Computed values

Formula & System & Method & Remark & Result \\
\hline
amorphous mixed oxide of indium, gallium and zinc in the atomic proportions 3:1:1 & nearest metal to an H on metal at an O vacancy holding one H (charge -1; with two electrons trapped on metals) & HSE06 on r2SCAN geometries & such values missed their lab check; a learned potential made the glass; most sites may ionize in a larger cell; some sites aren't minima in HSE06; some sites include a lasting rearrangement of the glass; most sites are probably less stable than at charge +1 & average magnitude of C_Q(⁶⁷Zn) over 14 such Zn sites 18.8 MHz; min abs(C_Q) of ⁶⁷Zn over 14 sites where the atom is Zn 6.0 MHz; 14-site maximum of the magnitude of C_Q = eQV_zz/h for Zn-67 where the atom in question is Zn 27.7 MHz; variability (1 SD) in the magnitude of the ⁶⁷Zn QCC (C_Q) across 14 Zn-occupied sites 6.2 MHz; site-averaged ⁶⁷Zn quadrupolar coupling magnitude abs(C_Q) over 9 sites bonded to 3 O and 1 H 17.9 MHz; site-averaged ⁶⁷Zn quadrupolar coupling magnitude abs(C_Q) over 4 sites bonded to 4 O and 1 H 23.8 MHz \\
amorphous InGaZnO$_4$ generated with a cooling rate of 3 K/ps & metal atom (of those within 4 Å) whose 1s level changes most at interstitial H (charge +1) & LAK on r2SCAN geometries & such values missed their lab check; a learned potential made the glass; most sites include a lasting rearrangement of the glass & average magnitude of C_Q(⁶⁷Zn) over 7 such Zn sites 25.9 MHz; min abs(C_Q) of ⁶⁷Zn over 7 sites where the atom is Zn 17.1 MHz; 7-site maximum of the magnitude of C_Q = eQV_zz/h for Zn-67 where the atom in question is Zn 44.5 MHz; variability (1 SD) in the magnitude of the ⁶⁷Zn QCC (C_Q) across 7 Zn-occupied sites 9.1 MHz \\
amorphous ternary oxide containing indium and zinc in a mole ratio of 1 to 3 & metal with a share of the trapped electrons at an O vacancy holding one H (charge -1; with two electrons trapped on metals) & r²SCAN & such values missed their lab check; a learned potential made the glass; most sites may ionize in a larger cell; some sites aren't minima in HSE06; some sites include a lasting rearrangement of the glass; most sites are probably less stable than at charge +1 & mean abs(C_Q) of ⁶⁷Zn over 14 sites coordinated by 3 O 21.4 MHz \\
amorphous mixed oxide of indium, gallium and zinc in the atomic proportions 5:1:6 & metal atom (of those within 4 Å) whose 1s level changes most at an O vacancy (charge +2) & r²SCAN & such values missed their lab check; a learned potential made the glass; some sites include a lasting rearrangement of the glass & average magnitude of C_Q(⁶⁷Zn) over 14 such Zn sites 37.1 MHz; min abs(C_Q) of ⁶⁷Zn over 14 sites where the atom is Zn 15.5 MHz; 14-site maximum of the magnitude of C_Q = eQV_zz/h for Zn-67 where the atom in question is Zn 57.4 MHz; variability (1 SD) in the magnitude of the ⁶⁷Zn QCC (C_Q) across 14 Zn-occupied sites 16.2 MHz; mean abs(C_Q) of ⁶⁷Zn over 5 sites coordinated by 3 O 53.3 MHz; mean abs(C_Q) of ⁶⁷Zn over 8 sites coordinated by 4 O 29.5 MHz \\
amorphous mixed oxide of indium, gallium and zinc in the atomic proportions 1:3:2 & nearest metal to an H on metal at an O vacancy holding one H (charge -1; with two electrons trapped on metals) & r²SCAN & such values missed their lab check; a learned potential made the glass; some sites may ionize in a larger cell; some sites aren't minima in HSE06; some sites include a lasting rearrangement of the glass; most sites are probably less stable than at charge +1 & average magnitude of C_Q(⁶⁷Zn) over 9 such Zn sites 25.8 MHz; min abs(C_Q) of ⁶⁷Zn over 9 sites where the atom is Zn 11.2 MHz; 9-site maximum of the magnitude of C_Q = eQV_zz/h for Zn-67 where the atom in question is Zn 39.5 MHz; variability (1 SD) in the magnitude of the ⁶⁷Zn QCC (C_Q) across 9 Zn-occupied sites 7.9 MHz \\
amorphous mixed oxide of indium, gallium and zinc in the atomic proportions 1:4:1 & metal with a share of the trapped electrons at interstitial H (charge -1; with two electrons trapped on metals) & r²SCAN & such values missed their lab check; a learned potential made the glass; some sites may ionize in a larger cell; some sites include a lasting rearrangement of the glass; most sites are probably less stable than at charge +1 & average magnitude of C_Q(⁶⁷Zn) over 6 such Zn sites 17.8 MHz; min abs(C_Q) of ⁶⁷Zn over 6 sites where the atom is Zn 7.8 MHz; 6-site maximum of the magnitude of C_Q = eQV_zz/h for Zn-67 where the atom in question is Zn 25.3 MHz; variability (1 SD) in the magnitude of the ⁶⁷Zn QCC (C_Q) across 6 Zn-occupied sites 7.2 MHz \\